DFT results

- CdF₂₃Mg₈Na₇O in Pm: derived from HSE06, and from the study of self-trapping (r2SCAN+rVV10, with the carrier's self-interaction removed), with any spin-orbit correction calculated energy gap, corrected for any spin-orbit coupling, minus the depth of the self-trapped hole (STH) state measured from the VBM 2.00 eV
- F₃Sn in R3̄: derived from HSE06, and from the study of self-trapping (r2SCAN, with the carrier's self-interaction removed), with any spin-orbit correction calculated energy gap, corrected for any spin-orbit coupling, minus the depth of the self-trapped hole (STH) state measured from the VBM 1.45 eV
- Al₃Ge₂K₆LiO₁₂ in P1: derived from HSE06, and from the study of self-trapping (r2SCAN, with the carrier's self-interaction removed), with any spin-orbit correction calculated energy gap, corrected for any spin-orbit coupling, minus the depth of the self-trapped hole (STH) state measured from the VBM 2.44 eV
- GaN₇P₄ in C2/c: derived from HSE06, and from the study of self-trapping (r2SCAN+rVV10, with the carrier's self-interaction removed), with any spin-orbit correction calculated energy gap, corrected for any spin-orbit coupling, minus the depth of the self-trapped hole (STH) state measured from the VBM 2.24 eV
- F₄₈GeMg₇Sn₈ in R3̄: derived from HSE06, and from the study of self-trapping (r2SCAN, with the carrier's self-interaction removed), with any spin-orbit correction calculated energy gap, corrected for any spin-orbit coupling, minus the depth of the self-trapped hole (STH) state measured from the VBM 1.46 eV
- Ge₄O₁₇Rb₈Zn₄ in P2₁: derived from HSE06, and from the study of self-trapping (r2SCAN, with the carrier's self-interaction removed), with any spin-orbit correction calculated energy gap, corrected for any spin-orbit coupling, minus the depth of the self-trapped hole (STH) state measured from the VBM 1.69 eV
- BrF₄Li in I4̄: derived from HSE06, and from the study of self-trapping (r2SCAN, with the carrier's self-interaction removed), with any spin-orbit correction calculated energy gap, corrected for any spin-orbit coupling, minus the depth of the self-trapped hole (STH) state measured from the VBM 2.05 eV
- Ce₄O₁₃Sr₄ in Pm: derived from HSE06, and from the study of self-trapping (r2SCAN, with the carrier's self-interaction removed), with any spin-orbit correction calculated energy gap, corrected for any spin-orbit coupling, minus the depth of the self-trapped hole (STH) state measured from the VBM 1.96 eV
- NdTa3O9 in P21/m: derived from HSE06, and from the study of self-trapping (r2SCAN, with the carrier's self-interaction removed), with any spin-orbit correction (remark: 4f levels left out) calculated energy gap, corrected for any spin-orbit coupling, minus the depth of the self-trapped hole (STH) state measured from the VBM 2.29 eV
- Al₁₀GaKS₂₄Zn₈ in P1: derived from HSE06, and from the study of self-trapping (r2SCAN, with the carrier's self-interaction removed), with any spin-orbit correction calculated energy gap, corrected for any spin-orbit coupling, minus the depth of the self-trapped hole (STH) state measured from the VBM 1.80 eV
- Nb₃O₉Y in P2₁: derived from HSE06, and from the study of self-trapping (r2SCAN, with the carrier's self-interaction removed), with any spin-orbit correction calculated energy gap, corrected for any spin-orbit coupling, minus the depth of the self-trapped hole (STH) state measured from the VBM 2.43 eV
- H₂K₂SSe in Pm: derived from HSE06, and from the study of self-trapping (r2SCAN+rVV10, with the carrier's self-interaction removed), with any spin-orbit correction calculated energy gap, corrected for any spin-orbit coupling, minus the depth of the self-trapped hole (STH) state measured from the VBM 1.95 eV
- Mg4HfSn4GeF30 in P-1: derived from HSE06, and from the study of self-trapping (r2SCAN, with the carrier's self-interaction removed), with any spin-orbit correction calculated energy gap, corrected for any spin-orbit coupling, minus the depth of the self-trapped hole (STH) state measured from the VBM 1.20 eV
- AsF₁₀KNaSb in P1̄: derived from HSE06, and from the study of self-trapping (r2SCAN+rVV10, with the carrier's self-interaction removed), with any spin-orbit correction calculated energy gap, corrected for any spin-orbit coupling, minus the depth of the self-trapped hole (STH) state measured from the VBM 0.45 eV
- AlNaO₂ in Cm: derived from HSE06, and from the study of self-trapping (r2SCAN, with the carrier's self-interaction removed), with any spin-orbit correction calculated energy gap, corrected for any spin-orbit coupling, minus the depth of the self-trapped hole (STH) state measured from the VBM 2.16 eV
- MgO₃S₂ in Pnma: derived from HSE06, and from the study of self-trapping (r2SCAN, with the carrier's self-interaction removed), with any spin-orbit correction calculated energy gap, corrected for any spin-orbit coupling, minus the depth of the self-trapped hole (STH) state measured from the VBM 3.14 eV